DFT results

oxygen vacancy near the a-HfO$_{2}$/a-In$_{2}$O$_{3}$ interface, in the amorphous HfO$_{2}$, 5.4 Å away from interface 1
functional: r2SCAN meta-GGA
remark: one site in one model; one charge is only metastable; the defect moves or rebonds away from this site; a lower structure may be missing; the same calculation in HSE06 missed its lab check
thermodynamic transition level ε(+2/+1) relative to the valence band maximum of amorphous In$_{2}$O$_{3}$: 4.18 eV
thermodynamic transition level ε(+2/0) relative to the valence band maximum of amorphous In$_{2}$O$_{3}$: 3.23 eV